formula  system  method  remark  result
Si(100)-(2×1), with one Br on each dimer atom  etch step (*Si)2SiBr2 + Cl(g) → (*Si)SiBr2Cl + *Si• (Cl• breaking the Si-Si back bond; once the site has reacted with 1 Br2), 1.18 nm² cell  r²SCAN+rVV10  not checked against measurements; includes the strain of a crowded layer; one ligand starts as a bridge to another atom; other bonds change too; without the halogen atom's spin-orbit coupling  product energy with respect to the separated reactants -2.16 eV
surface reaction cyclo[C(CH3)(SiCl3)CHCHCHCH]* → (MeCp)* + SiCl3* over Si-terminated ZrSi2(021), axis setting c < a < b  -  rev-vdW-DF2  not checked against measurements  reaction energy E_rxn, non-interacting separate adsorbates -1.05 eV
elementary step TiF2(ads) + H(ads) → TiF(ads) + HF(ads) on C54-TiSi2(131) (Si/Ti termination, axes a < b < c)  -  optB88-vdW//rev-vdW-DF2  this method puts whole depositions too far uphill  reaction energy E_rxn, non-interacting separate adsorbates 2.44 eV
F atom transfer from adsorbed Al(C2H5)F to the Al-terminated NiAl(100) surface, leaving Al(C2H5)*  -  RPBE//rev-vdW-DF2  this method puts whole depositions too far uphill  reaction energy E_rxn, non-interacting separate adsorbates -0.53 eV
reaction C2* → 2 C* on Al/Cu-terminated θ-CuAl2(101)  -  r²SCAN+rVV10//rev-vdW-DF2  not checked against measurements; the surface itself rearranges  reaction energy E_rxn, non-interacting separate adsorbates 0.33 eV
reaction Hf(CH3O)(MeCp)(CH3)* → Hf(CH3O)(CH3)* + (MeCp)* on Hf/N-terminated HfN(100)  -  r²SCAN+rVV10//rev-vdW-DF2  this method puts whole depositions too far uphill  reaction energy E_rxn, non-interacting separate adsorbates 0.60 eV
the reaction Ti(CH3)Cl* → TiCl* + CH3* on Si/Ti-terminated Ti5Si3(0001)  -  rev-vdW-DF2  this method puts whole depositions too far uphill; the program warned about an electronic state  reaction energy E_rxn, non-interacting separate adsorbates -0.59 eV
fluorinated β-Ga2O3(010), with 11.6 F per nm²  ligand transfer F* + AlCl(CH3)2 → Cl* + AlF(CH3)2, which hands Cl to a top Ga atom (originally bonded to 3 F and 2 O), 1.37 nm² cell  HSE06-D3(BJ)//r²SCAN+rVV10  not checked against measurements; the ligand ends on another atom; the surface is metastable, as it has a lower form  reaction energy from the most strongly bound state found to the separated products 2.48 eV
a-Si:H (10% H, H12Si108 cell)  reaction Si-Si + CH3OH → Si-OCH3 + H-Si of one molecule with one Si-Si bond, bond length 2.29 Å at one typical site, Si under attack bonded to 2 H and 2 Si, leaving Si to 4 Si, inclined 101°, 103° and 132° to the bond  PBE0-D3(BJ) on r²SCAN+rVV10 geometries  the same calculation in r2SCAN+rVV10 missed its lab check on reaction energies; a learned potential made the glass; other bonds change too; some cells of the glass have a lower form; the attacked bond doesn't fully break  ΔE_rxn (vs. free molecule + empty glass, negative = favourable) 1.65 eV
the reaction Ir(PF3)* → Ir* + PF3* on Si-terminated IrSi(011) (axes b < a < c) precovered with 10.2 P per nm²  1.57 nm² cell  rev-vdW-DF2  this method puts whole depositions too far uphill; the surface itself rearranges; the layer rearranges into a higher form than its reference, and a lower one may exist; an adsorbed state may be short-lived  reaction energy E_rxn, non-interacting separate adsorbates 1.26 eV
bare MgO(100)  ligand transfer O* + SOF2 → O-SOF* + F*, which hands F to a top Mg atom (originally bonded to 5 O), 1.41 nm² cell  rev-vdW-DF2//r²SCAN+rVV10  not checked against measurements; a halogen has also taken the site of a surface O; its electronic state is in doubt; other bonds change too  product energy with respect to the separated reactants -1.07 eV
the reaction SiBrI2* → SiBrI* + I* on Si-terminated HfSi(210) (axes b < c < a)  -  rev-vdW-DF2  not checked against measurements  reaction energy E_rxn, non-interacting separate adsorbates -0.36 eV
SiH3Cl* → SiH2Cl* + H* on Ni/Si-terminated NiSi(111) with 8.6 preadsorbed CO per nm²  A = 1.16 nm²  rev-vdW-DF2  not checked against measurements; the surface itself rearranges; the layer rearranges into a higher form than its reference, and a lower one may exist  reaction energy E_rxn, non-interacting separate adsorbates -0.31 eV
CH3OH* dissociation into CH3O* + H* on the Rh(211) surface at an acac coverage of 1.7 nm⁻²  1.78 nm² cell, acac: acetylacetonate  optB88-vdW//rev-vdW-DF2  not checked against measurements  reaction energy E_rxn, non-interacting separate adsorbates -0.28 eV
Si(111)-2×2 adatom surface, otherwise clean  reaction F* + H* → HF(g) (recombinative desorption) at an adatom and the nearest rest atom (Ge-F and Ge-H), surface supercell of 1.54 nm²  r²SCAN+rVV10  not checked against measurements  net reaction energy to the desorbed, separated products 1.38 eV; reaction energy to the adsorbed products, before desorption 1.37 eV; product desorption energy 0.01 eV
the reaction Ni(PF3)2* → Ni(PF3)* + PF3* on Ni-terminated δ-Ni2Si(100) (axes b < a < c)  -  rev-vdW-DF2  this method puts whole depositions too far uphill  reaction energy E_rxn, non-interacting separate adsorbates -0.97 eV
hydroxylated (101) surface of α-cristobalite SiO2, 4.9 OH nm⁻², all single silanols  reaction O-Co(EtCp)* + H2O → O-Co(OH)* + EtCpH (co-reactant's ligand exchange; following O-H* + Co(EtCp)2 → O-Co(EtCp)* + EtCpH; the grafted Co is bonded to one O and one OH of the surface), surface supercell of 1.63 nm²  ωB97M-V//r²SCAN+rVV10  not checked against measurements  E_rxn (separated products vs. separated reactants) 0.77 eV; reaction energy ΔE, separated reactants → adsorbed products (before desorption) -0.24 eV; product desorption energy 1.01 eV
elementary step CH2N* + * → HCN* + H* on Pt(111)  -  rev-vdW-DF2  not checked against measurements  reaction energy E_rxn, non-interacting separate adsorbates 0.18 eV
the reaction H2* → 2 H* on Si-terminated MnP-type RhSi(011) (axes b < a < c) precovered with 8.8 Cl per nm²  1.58 nm² cell  optB88-vdW//rev-vdW-DF2  not checked against measurements  reaction energy E_rxn, non-interacting separate adsorbates -0.47 eV
the reaction Co(tmeda)Cl* + Al(C2H5)3Cl* → Co(tmeda)(C2H5)Cl* + Al(C2H5)2Cl* on Al/Co-terminated CoAl(110)  tmeda: tetramethylethylenediamine  RPBE//rev-vdW-DF2  this method puts whole depositions too far uphill; the program warned about an electronic state  reaction energy E_rxn, non-interacting separate adsorbates 0.16 eV
reaction SiCH3* + H* → CH4* + Si* on Mo/Si-terminated tetragonal MoSi2(110)  -  optB88-vdW//rev-vdW-DF2  not checked against measurements  reaction energy E_rxn, non-interacting separate adsorbates -0.02 eV
β2(2×4) InAs (001) slab with an otherwise bare surface  reaction Cl* + H* → HCl(g) (recombinative desorption) at a threefold atom at the trench's edge and the dimer atom that it bears (In-Cl and As-H), surface supercell of 2.96 nm²  HSE06-D3(BJ)//r²SCAN+rVV10  not checked against measurements  net reaction energy to the desorbed, separated products 1.34 eV; reaction energy to the adsorbed products, before desorption 0.99 eV; product desorption energy 0.35 eV
reaction SiHCl3* → SiHCl2* + Cl* on Si-terminated PtSi(011) (axes b < a < c) precovered with 3.8 CH3 per nm²  A = 1.58 nm²  r²SCAN+rVV10//rev-vdW-DF2  not checked against measurements  reaction energy E_rxn, non-interacting separate adsorbates -1.64 eV
bare Ir(111)  reaction MoCl4* → MoCl3* + Cl* (further dissociation; following MoCl5 → MoCl4* + Cl*; the grafted Mo is bonded to four Ir of the surface), 1.02 nm² cell  r²SCAN+rVV10  not checked against measurements  energy change of the reaction 0.15 eV
amorphous SiBCN with 8% H (modelled as Si28B24N54C8H10)  reaction Si-N + CH3OH → Si-OCH3 + H-N of one molecule with one Si-N bond, at one 1.78 Å bond picked as typical, with the attacked Si bonded to 4 N, and the leaving N to 3 Si at angles of 111° and 122° to the bond  PBE0-D3(BJ) on r²SCAN+rVV10 geometries  the same calculation in r2SCAN+rVV10 missed its lab check on reaction energies; the glass is a bond-switching model; this glass's gap and easiest reactions may be those of defects  ΔE_rxn (vs. free molecule + empty glass, negative = favourable) 0.39 eV
adsorbate-free Ge(100) reconstructed p(2×2) with buckled dimers  reaction ZnEt* → Zn* + Et* (further dissociation; following ZnEt2 → ZnEt* + Et*; the grafted Zn is bonded to one Ge of the surface), surface supercell of 1.28 nm²  HSE06-D3(BJ)//r²SCAN+rVV10  not checked against measurements  energy change of the reaction -0.38 eV
Si28B6P4O75 model of BPSG with three B and two P for every 14 Si  reaction Si-O + HCl → Si-Cl + H-O of one molecule with one Si-O bond, attack at the Si of one SiO4 unit, 1.6 Å bond taken as typical, leaving O shared by 2 Si with a bridging angle of 138°  r²SCAN+rVV10  this method missed its lab check on reaction energies; the glass is a bond-switching model; the attacked bond doesn't fully break  ΔE_rxn (vs. free molecule + empty glass, negative = favourable) 1.21 eV
bond scission of adsorbed Ni(CO)3 that gives Ni(CO)2* and CO* on the Al-terminated (10-11) surface of Ni2Al3  -  r²SCAN+rVV10//rev-vdW-DF2  this method puts whole depositions too far uphill; a bond is so stretched that an adsorbate may be little more than its pieces  reaction energy E_rxn, non-interacting separate adsorbates -0.86 eV
hydroxylated m-HfO2(-111) with 2.3 terminal and 2.3 bridging OH groups per nm²  reaction O-H* + MoF6 → O-MoF5* + HF (first ligand exchange), surface supercell of 1.31 nm²  RPBE//r²SCAN+rVV10  not checked against measurements; a surface atom is also pulled from its site; other bonds change too  E_rxn (separated products vs. separated reactants) -1.20 eV
the reaction CH3OH* → CH2OH* + H* on Al/Ru-terminated RuAl(110)  -  RPBE//rev-vdW-DF2  not checked against measurements  reaction energy E_rxn, non-interacting separate adsorbates 0.10 eV
hydrogenation of the surface acac ligand to Hacac* by H2O*, leaving OH*, on Cu(111)  Hacac: acetylacetone (enol), acac: acetylacetonate  optB88-vdW//rev-vdW-DF2  not checked against measurements  reaction energy E_rxn, non-interacting separate adsorbates -0.07 eV
elementary step HI_ad → H_ad + I_ad on the Mo(110) surface in the presence of 3.6 coadsorbed PF3 per nm²  A = 1.12 nm²  rev-vdW-DF2  not checked against measurements  reaction energy E_rxn, non-interacting separate adsorbates -2.39 eV